Calculated properties

PBEsol+D3(BJ) gives InGa2Al3As6 [P3m1] (+1.5% biaxial strain in the (0001) plane) a calculated min. direct gap of 0.428 eV.
r²SCAN predicts that orthorhombic ZrGeO$_{4}$ [Cmmm] ((001) biaxial strain, ε = +3%) has a minimum optical phonon frequency ω$_{min}$ at the Γ point (imaginary modes negative) of 157.6 1/cm, an average high-frequency dielectric constant of 4.537 and an isotropically averaged refractive index n(λ → ∞) of 2.130.